First-principles data

With DFT-PBE, we obtain for NiCu4Zn5 in P4/mmm (-1.6% biaxial strain in the (001) plane) (remark: doubtful) an energy relative to the unstrained structure of 0.295 meV per atom.
With DFT (r2SCAN), we obtain for a sheet of YZrCl2 (+3.6% biaxial strain in its plane) a calculated E_gap of 0.00 eV.